First-principles data

* zirconium titanium nitride ZrTi4N (C2/c), dilute Cr solute: PBEsol solution energy of Cr on the Zr site 0.99 eV, enthalpy of solution of Cr substituting for Zr at the solubility limit 1.16 eV, ΔV per Cr-for-Zr substitution -8.2 Å^3